Calculated properties

1. monoclinic La-Ga compound LaGa₃(001) surface [C2/m], 13.9 Å film: DFT (PBEsol) density of states within about 0.2 eV of the Fermi level 0.383 states/eV per atom
2. monoclinic ordered KI₀.₅Br₁.₅ [C2/m]: DFT (PBEsol) (remark: doubtful) lattice constant c 12.47 Å, β of the conventional cell 110.2 °